Calculated properties

- Heusler Co$_{2}$MnSi in #225, neutral Co vacancy (VCo): r2SCAN with the RPA's correction RPA-corrected E$_{f}$(V_Co) 1.03 eV
- Co$_{2}$MnGe in #225, neutral Co vacancy (VCo): r2SCAN with the RPA's correction RPA-corrected E$_{f}$(V_Co) 0.82 eV